La<sub>5</sub>YSnSiC<sub>2</sub> in Immm, no. 71
functional: PET-MAD-S 1.6 (machine-learned potential)
remark: doubtful: the cell and its end members may not have kept one structure
ΔH<sub>mix</sub> relative to Y<sub>6</sub>SnSiC<sub>2</sub> (Fm-3m) and La<sub>6</sub>SnSiC<sub>2</sub> (Fm-3m): 9.711 meV atom⁻¹